Computed values

Calculations on cubic MnCoAs (space group #216) with PBE yield a mass density of 7.370 g/cm^3, an average nearest-neighbor distance ⟨d_NN⟩ of 2.399 Å, an a of 5.541 Å and an avg. distance from As to its 4 NNs of 2.399 Å.

With PBE, we obtain for orthorhombic La4Sb2F4BrCl (space group #25) (1/1 SL) a mass density of 5.973 g/cm^3, an average nearest-neighbor distance ⟨d_NN⟩ of 2.759 Å, an a of 4.370 Å, a cell parameter along the b axis of 8.743 Å, a lattice parameter c of 7.207 Å and an avg. distance from Cl to its 9 NNs of 3.146 Å.

With HSE06, we obtain for a two-dimensional crystal of PtSSe (2L, parallel, top-layer Se over bottom-layer S) a theoretical band gap E_g of 1.60 eV.

Calculations on a two-dimensional crystal of Sb2SSeTe (bilayer, one layer rotated by 180°, Te directly above Sb) with PBEsol+D3(BJ) (remark: doubtful) yield an ionization potential (IP) of 5.79 eV.

With PBEsol, we obtain for rhombohedral Pt3Pb2TeS (space group #160) an average volume per atom of 21.9 Å³ per atom.

With PBE+D3(BJ), we obtain for hexagonal WMoSe2S2 (space group #187) (2/2 SL) (remark: doubtful) an ε(0) of 13.3.

With MACE-MPA-0+D3(BJ) (machine-learned potential), we obtain for zinc-blende GaP (space group F-43m) a VRH shear modulus G of 39.44 GPa, an aggregate Young's modulus Y (VRH) of 102.1 GPa, an elastic stiffness constant C11 of 119.4 GPa, an elastic stiffness constant C12 of 64.64 GPa, an elastic stiffness constant C44 of 50.34 GPa and a ν_H of 0.295. Experimentally, it has a shear modulus of 56.5 GPa, a Young's modulus of 140 GPa, a C11 of 140.5 GPa (298 K), a C12 of 62.03 GPa (zinc blende, 300 K), a C44 of 70.33 GPa (single crystal, 300 K) and a Poisson's ratio of 0.31 (single crystal).

With PBE+D3(BJ), we obtain for monoclinic HfCl4 (space group #13) (remark: doubtful) a harmonic mean of the directional hole effective masses of 1.778 mₑ.

Calculations on a two-dimensional crystal of CuAl2S4 (2L, parallel, top-layer S over bottom-layer Cu) with PBE+D3 (remark: doubtful) yield a work function Φ of 6.59 eV.

Calculations on monoclinic BaPd2As2 (space group #12) with PBEsol yield a mass density of 7.989 g/cm^3, an average nearest-neighbor distance ⟨d_NN⟩ of 2.695 Å, an a of 11.35 Å, a cell parameter along the b axis of 4.451 Å, a lattice parameter c of 4.468 Å and a conventional unit cell angle β of 112.9 degrees.

With LDA, we obtain for a two-dimensional crystal of Ga2SeS (2L, parallel, top-layer S over bottom-layer Ga) (remark: doubtful) an ionization potential (IP) of 5.63 eV.

With PBE, we obtain for rhombohedral SnGe (space group #166) an E_form of 0.10 eV atom⁻¹.

With PET-OMAD-S (machine-learned potential), we obtain for tetragonal HgZnSiS4 (space group #82) an E_form of -0.57 eV atom⁻¹.

With PBE, we obtain for Li4BaNaSi2 (space group Pmm2) (1 + 1 superlattice) a mass density of 2.217 g/cm^3, an average nearest-neighbor distance ⟨d_NN⟩ of 2.801 Å, an a of 4.537 Å, a cell parameter along the b axis of 6.410 Å, a lattice parameter c of 6.290 Å and an avg. distance from Ba to its 12 NNs of 3.478 Å.

Calculations on orthorhombic TaNbCS (space group #44) with r²SCAN yield an E_form of -0.80 eV atom⁻¹.

With r²SCAN, we obtain for trigonal WVSeSTe2 (space group #156) (1/1 SL) (remark: doubtful: it includes the strain energy of another functional's geometry) an E_form of -0.48 eV atom⁻¹.